cubic magnesium oxide [Fm-3m], gold-on-magnesium substitution (AuMg), total magnetic moment 1 μB for q = +2 and 2 μB for q = +1; DD-r2SCAN (remark: the spin is unsure; a lower electronic state was found; such values missed their lab check); vertical transition energy for radiative electron capture, initial charge state +2: 4.72 eV; optical ionization energy (vertical) for electron detrapping from charge +1: 8.01 eV; vertical emission energy for recombination of a valence band hole with the defect in charge state +1: 0.61 eV; vertical photoionisation energy for hole release from charge state +2: 3.90 eV
monoclinic hafnium oxide, hydrogen–indium defect pair (H_i–In_Hf), spin-polarized, total moment 1 μB at charge state -1 and 0 μB at charge state -2, not the lowest-energy structure but a metastable one at charge state -1; HSE (remark: one charge is never the lowest (negative U); the pair isn't bound at some charges; the host also self-traps holes; such energies were too low in their lab check); vertical emission energy for recombination of a valence band hole with the defect in charge state -2: 1.23 eV; vertical photoionisation energy for hole release from charge state -1: 5.11 eV
wurtzite zinc oxide [P63mc], rhenium-on-zinc substitution (ReZn), total magnetic moment 1 μB for q = +4 and 2 μB for q = +3; DD-r2SCAN (remark: an unsure charge correction; such values missed their lab check); vertical transition energy for radiative electron capture, initial charge state +4: 1.93 eV; vertical photoionisation energy for hole release from charge state +4: 1.42 eV
α-quartz silica, phosphorus–carbon defect pair (PSi–CO), total magnetic moment 1 μB for q = 0 and 0 μB for q = -1; HISS (remark: such values missed their lab check); vertical transition energy for radiative electron capture, initial charge state 0: 1.78 eV; optical ionization energy (vertical) for electron detrapping from charge -1: 4.34 eV; vertical emission energy for recombination of a valence band hole with the defect in charge state -1: 4.64 eV; vertical photoionisation energy for hole release from charge state 0: 7.20 eV
α-alumina [R-3c], hydrogen–hafnium defect pair (H_i–Hf_Al), total magnetic moment 0 μB for q = 0 and 1 μB for q = -1; DD-r2SCAN (remark: such values missed their lab check); vertical transition energy for radiative electron capture, initial charge state 0: 0.39 eV; optical ionization energy (vertical) for electron detrapping from charge -1: 2.73 eV; vertical emission energy for recombination of a valence band hole with the defect in charge state -1: 7.42 eV; vertical photoionisation energy for hole release from charge state 0: 9.76 eV
monoclinic zirconia, palladium-on-zirconium substitution (PdZr), total magnetic moment 1 μB for q = +1 and 0 μB for q = 0; HSE (remark: the same atoms are lower as another defect; such energies were too low in their lab check); vertical transition energy for radiative electron capture, initial charge state +1: 3.60 eV
β-gallium oxide [C2/m], zinc-on-gallium substitution (ZnGa), 4-coordinate Ga site, mean Ga–O bond length 1.84 Å, spin-only moments 2 μB (charge +1) and 1 μB (charge 0), charge 0 in a higher-lying local minimum; DD-r2SCAN (remark: the host also self-traps holes; such values missed their lab check); vertical emission energy for recombination of a valence band hole with the defect in charge state 0: 0.24 eV; vertical photoionisation energy for hole release from charge state +1: 2.87 eV
wurtzite aluminum nitride [P63mc], iridium-on-aluminum substitution (IrAl), total magnetic moment 0 μB for q = +2 and 1 μB for q = +1; HSE (remark: such energies were too low in their lab check); vertical transition energy for radiative electron capture, initial charge state +2: 3.24 eV; optical ionization energy (vertical) for electron detrapping from charge +1: 4.75 eV; vertical emission energy for recombination of a valence band hole with the defect in charge state +1: 0.84 eV; vertical photoionisation energy for hole release from charge state +2: 2.36 eV
cubic yttrium oxide, germanium-on-yttrium substitution (GeY), Y site with O coordination number 6 and average bond distance 2.28 Å, supercell moment 0 μB for charge +1, 1 μB for charge 0; HSE (remark: one charge is never the lowest (negative U); the host also self-traps holes; such energies were too low in their lab check); vertical emission energy for recombination of a valence band hole with the defect in charge state 0: 1.79 eV
4H-silicon carbide, chlorine–arsenic defect pair (ClC–AsSi), at h-C and h-Si lattice sites, total magnetization 1 μB for q = +1 and 0 μB for q = 0; HSE (remark: depends on the cell's size; such energies were too low in their lab check); vertical transition energy for radiative electron capture, initial charge state +1: 0.28 eV; optical ionization energy (vertical) for electron detrapping from charge 0: 1.08 eV; vertical emission energy for recombination of a valence band hole with the defect in charge state 0: 2.06 eV; vertical photoionisation energy for hole release from charge state +1: 2.86 eV
zinc-blende gallium arsenide [F-43m], tungsten in an interstitial position (W_i), total magnetic moment 2 μB for q = +2 and 1 μB for q = +1; HISS (remark: such values missed their lab check); vertical transition energy for radiative electron capture, initial charge state +2: 0.87 eV; optical ionization energy (vertical) for electron detrapping from charge +1: 1.25 eV; vertical emission energy for recombination of a valence band hole with the defect in charge state +1: 0.47 eV; vertical photoionisation energy for hole release from charge state +2: 0.84 eV
C [Fd-3m], Si on C's site next to a vacancy of C, net spin 1 μB at charge +1 and 2 μB at charge 0; HSE (remark: such energies were too low in their lab check); vertical transition energy for radiative electron capture, initial charge state +1: 5.13 eV; optical ionization energy (vertical) for electron detrapping from charge 0: 5.28 eV; vertical photoionisation energy for hole release from charge state +1: 0.16 eV
rutile (titanium dioxide), osmium-on-titanium substitution (OsTi), total magnetic moment 3 μB for q = +1 and 2 μB for q = 0; HISS (remark: depends on the cell's size; such values missed their lab check); vertical transition energy for radiative electron capture, initial charge state +1: 0.47 eV; optical ionization energy (vertical) for electron detrapping from charge 0: 2.35 eV
wurtzite gallium nitride, nitrogen–iron defect pair (N_i–Fe_Ga), total magnetic moment 4 μB for q = 0 and 3 μB for q = -1; DD-r2SCAN (remark: such values missed their lab check); vertical transition energy for radiative electron capture, initial charge state 0: 0.28 eV; optical ionization energy (vertical) for electron detrapping from charge -1: 1.25 eV; vertical emission energy for recombination of a valence band hole with the defect in charge state -1: 2.44 eV; vertical photoionisation energy for hole release from charge state 0: 3.41 eV
sinoite (disilicon dinitride oxide), nickel-on-silicon substitution (NiSi), total magnetic moment 5 μB for q = +1 and 4 μB for q = 0; DD-r2SCAN (remark: the spin is unsure; such values missed their lab check); vertical transition energy for radiative electron capture, initial charge state +1: 5.64 eV; optical ionization energy (vertical) for electron detrapping from charge 0: 7.65 eV; vertical emission energy for recombination of a valence band hole with the defect in charge state 0: 0.39 eV; vertical photoionisation energy for hole release from charge state +1: 2.40 eV
CuAu-I ordered In0.5Ga0.5As [P-4m2], gold-on-gallium substitution (AuGa), total magnetic moment 0 μB for q = 0 and 1 μB for q = -1; DD-r2SCAN (remark: the spin is unsure; such values missed their lab check); vertical transition energy for radiative electron capture, initial charge state 0: 0.24 eV; optical ionization energy (vertical) for electron detrapping from charge -1: 0.39 eV; vertical emission energy for recombination of a valence band hole with the defect in charge state -1: 0.26 eV; vertical photoionisation energy for hole release from charge state 0: 0.41 eV